Calculated properties

## CuYSb₂ in P4/nmm, r2SCAN structure
LAK + Boltzmann transport with a constant mean free path results
remark: not checked against measurements
orbital magnetoresistance with the field perpendicular to the current (three-axis average, field × mean free path = 100 T nm): 2.3 %
orbital magnetoresistance with the field perpendicular to the current (three-axis average, field × mean free path = 1000 T nm): 62 %
longitudinal orbital MR (three-axis average, field × mean free path = 100 T nm): 1.6 %
longitudinal orbital MR (three-axis average, field × mean free path = 1000 T nm): 28 %

## short-circuited SrRuO₃/PbZr₀.₅Ti₀.₅O₃/SrRuO₃ (001) capacitor with a tetragonal P4mm film and SrO-terminated electrodes, 17 cation planes thick, ending in (Zr,Ti)O2, ordered alloy, cubic perovskite SrRuO3 strained to fit the film, abrupt single-domain model
PBEsol on r2SCAN+rVV10 geometries results
remark: not checked against measurements; sensitive to spin; a band edge is near the Fermi level in r2SCAN+rVV10, so carriers may spill into the film
out-of-plane electric field in the film (negative when opposite to the polarization): -5.4 MV/cm

## amorphous oxide of Ga and Zn in the atomic ratio 5:1, Zn atom (neighbours O at 2.01, 2.01 and 2.15 Å; H at 1.68 Å; nearest metal Ga at 3.06 Å; 1.68 Å from the defect) at interstitial H (charge -1; as H on metal; nearest metals Zn at 1.7 Å, Ga at 1.7 Å, Zn at 3.1 Å, Ga at 3.2 Å and Zn at 3.2 Å)
r²SCAN results
remark: such values missed their lab check; a learned potential made the glass; usually not the lowest form at this charge; includes a lasting rearrangement of the glass
⁶⁷Zn quadrupolar coupling constant C_Q: -18.4 MHz
EFG tensor asymmetry: 0.87

## the reactant complex of the gas-phase oxidative addition MoCl4 + SiH4 → MoH(SiH3)Cl4, triplet
ωB97M-V//ωB97X-D3(BJ) results
remark: not checked against measurements
enthalpy change from the free reactants at 298 K: -8.1 kJ/mol